{"compound": "PtPd3", "space_group": "I4/mmm", "method": "r2SCAN", "ΔHf [eV per atom]": -0.02}
{"compound": "CuPbF3", "space_group": "P6_3", "method": "r2SCAN+rVV10", "net magnetic moment μ [μB/atom]": 0.00}
{"compound": "Ga4Ru7Fe4Re", "space_group": "P-43m", "method": "r2SCAN", "ΔHf [eV per atom]": -0.18}
{"compound": "HfRbF5", "space_group": "P4/mmm", "method": "r2SCAN", "net magnetic moment μ [μB/atom]": 0.00}
{"compound": "Co6Zn", "space_group": "R-3", "method": "r2SCAN", "ΔHf [eV per atom]": 0.03}
{"compound": "AlCuTe2", "space_group": "Pmc2_1", "method": "HSEsol", "net magnetic moment μ [μB/atom]": 0.00}
{"compound": "ThSbN", "space_group": "P4/nmm", "system": "without spin polarization", "method": "r2SCAN", "ΔHf [eV per atom]": -1.48}
{"compound": "BaSeS2", "space_group": "P-42_1m", "method": "HSE06", "calculated bandgap energy [eV]": 2.26}
{"compound": "TcMoCs2Cl9", "space_group": "R3m", "method": "r2SCAN+U", "net magnetic moment μ [μB/atom]": 0.00}
{"compound": "BC2P", "space_group": "I-42d", "method": "HSE06", "calculated Eg (direct) [eV]": 2.43}
{"compound": "MnRuAs", "space_group": "P-62m", "method": "r2SCAN+rVV10", "shear modulus G [GPa]": 77, "modulus of elasticity in tension [GPa]": 201}
{"compound": "Cs3AuTe", "space_group": "R-3", "method": "PBE", "net magnetic moment μ [μB/atom]": 0.00}
{"compound": "CuCaSF", "space_group": "P4/nmm", "method": "HSE06", "calculated Eg (direct) [eV]": 2.90}
{"compound": "Ta2NiO6", "space_group": "P4_2/mnm", "method": "r2SCAN", "shear modulus G [GPa]": 94, "modulus of elasticity in tension [GPa]": 246}
{"compound": "Heusler InPt2Sc", "method": "PBE", "shear modulus G [GPa]": 26, "modulus of elasticity in tension [GPa]": 74}
{"compound": "AgAuBr4", "space_group": "C2/c", "method": "r2SCAN+rVV10", "net magnetic moment μ [μB/atom]": 0.00}
{"compound": "Co4F13", "space_group": "Immm", "method": "r2SCAN+U", "atomic volume [Å3/atom]": 12.0}
{"compound": "FeOCl-type ZrNBr", "method": "PBE", "ΔHf [eV per atom]": -1.64}
{"compound": "NBrCl4", "space_group": "R3m", "method": "r2SCAN+D4", "net magnetic moment μ [μB/atom]": 0.00}
{"compound": "Ni2Li5H13", "space_group": "P4/mmm", "method": "r2SCAN", "atomic volume [Å3/atom]": 8.1}
{"compound": "Na6Ge2O7", "space_group": "P-42_1m", "method": "r2SCAN", "ΔHf [eV per atom]": -1.87}
{"compound": "SnPbS2", "space_group": "P4/mmm", "observed": "SnPbS2 (Pnma): optical gap = 1.05 eV", "method": "PBE", "calculated bandgap energy [eV]": 0.00}
{"compound": "CuKI2", "space_group": "C2/m", "method": "r2SCAN+rVV10", "volumetric mass density [g/cm³]": 3.98, "cohesion energy [eV per atom]": 2.78}
{"compound": "Ag2NaKO4", "space_group": "Pmmn", "method": "HSE06", "calculated bandgap energy [eV]": 2.40}